With r2SCAN+rVV10, we obtain for Ag2Cd5In4Se12 in P21, No. 4 a minimum eigenvalue of the hole effective-mass tensor of 1.45 mₑ, a hole effective mass in the heaviest direction of 2.50 mₑ, a density of states effective mass of holes m_dh of 2.12 mₑ, a splitting between the top two valence bands at the VBM of 0.02 eV, a closest approach in energy of the top valence band to the next lower band around the VBM of 0.00 eV and an abs(E_v↑ − E_v↓) of 0.00 eV.
With DFT (r2SCAN), we obtain for CsLi3F4 in P-62c, No. 190 a net magnetic moment μ of 0.00 μB/atom.
Calculations on BiInO3 in Pna21 (temperature: 300) with Boltzmann equation in PET-MAD, on a structure that the potential relaxed and DFT didn't yield a MLIP-BTE fraction of phonon thermal conductivity arising from intermode tunneling at 300 K of 13 %, a fractional four-phonon scattering rate Γ_4/Γ_tot of heat-carrying phonons at 300 K from the Boltzmann transport equation (BTE) using an ML interatomic potential of 7 % and a MFP below which phonons contribute 50% of κ_lat at 300 K (ML potential, BTE) of 46.6 nm.
Calculations on Ni3In2Ga in P-6m2, No. 187 with DFT (r2SCAN) yield a net magnetic moment μ of 0.00 μB/atom.
With hybrid DFT (HSE06), we obtain for H2B2P2O7 in C2, No. 5 a computed band gap of 8.19 eV.
Calculations on BiSnTe in P4/nmm, No. 129 with r2SCAN+rVV10 yield a heat of formation of -0.12 eV atom⁻¹.
With DFT (r2SCAN), we obtain for HfTiO4 in P-4m2, No. 115 a net magnetic moment μ of 0.00 μB/atom.
With r2SCAN+rVV10, we obtain for Cs3RbKI5 in R3m, No. 160 a maximum Brillouin figure of merit n⁷p²/(ρv) of 242.6 10⁻⁹ m² s/kg, a dn_avg/dP of 39.14 10⁻³ per GPa, a stress-optical constant C_max of 11.7 per TPa and a largest longitudinal-mode acousto-optic figure of merit of 31.98 10⁻¹⁵ s³/kg.
With r2SCAN+rVV10, we obtain for WIrGa in F-43m, No. 216 a mean atomic volume of 17.0 Å³ per atom.
With DD-r2SCANH with spin-orbit coupling, we obtain for RbPH2S4 in Fdd2 a computed band gap of 5.17 eV.
Calculations on LiLa3S4 in Pm-3m, No. 221 with r2SCAN+rVV10 yield a ρ_calc of 4.68 g cm⁻³, a ΔE vs. competing phases of 24 meV atom⁻¹, an energy of cohesion of 5.61 eV atom⁻¹ and a D(E_F) of 0.27 per eV per atom.
Calculations on BaAgP in P63/mmc, No. 194 with r2SCAN+rVV10 yield a heat of formation of -0.89 eV atom⁻¹.
Calculations on La4AgCd3 in Im-3m, No. 229 with DFT (r2SCAN) yield a mean atomic volume of 29.8 Å³ per atom.
Calculations on Zr2BeB3 in Pmm2, No. 25 with DFT (r2SCAN) yield a ρ_calc of 5.65 g cm⁻³, a ΔE vs. competing phases of 14 meV atom⁻¹, an energy of cohesion of 6.48 eV atom⁻¹ and a D(E_F) of 0.25 per eV per atom.
Calculations on Ca2HgN in P-3m1, No. 164 with r2SCAN+rVV10 yield an ω_p,mid/ω_p,max (principal values) of 1.
With anisotropic Eliashberg theory in PBEsol, we obtain for Ag2Cd in Cmcm an anisotropic Eliashberg T_c of 0.0 K.